Computed values

Within r²SCAN+rVV10 on rescaled r²SCAN geometries, interstitial phosphorus (P_{i}) diffusion in Si2Ti [Fddd] (at rest P takes a site of Si and pushes that atom out, with a the shortest axis and c the longest) (remark: not checked against measurements; a lower, broken-up form of the interstitial isn't counted; an unconverged hop may be higher; the path seems to pass a lower site, so the real barrier is higher) is found to have a migration barrier for diffusion along [100] (without zero-point energy) of 0.24 eV and a migration barrier for diffusion along [100] (with zero-point energy from r2SCAN) of 0.22 eV. Interstitial boron (B_{i}) diffusion in NiSi [Pnma] was studied in RPBE on rescaled r²SCAN geometries (remark: not checked against measurements; a lower path may have been missed), where its migration barrier for diffusion along [100] (without zero-point energy) equals 0.78 eV and its migration barrier for diffusion along [100] (with zero-point energy from r2SCAN) equals 0.78 eV.